Calculated properties

Calculations on Al<sub>2</sub>Mo<sub>2</sub>O<sub>7</sub> (P-1, #2) with DFT (r2SCAN) yield a theoretical energy gap of 0.26 eV.